DFT results

yttrium niobium oxide (YNb₂O₆) [Pmc2₁] | r2SCAN | bulk modulus 157 GPa
CsNiGe₄As₆Te₁₈ [P3̄m1] | r²SCAN+rVV10 | bulk modulus 10 GPa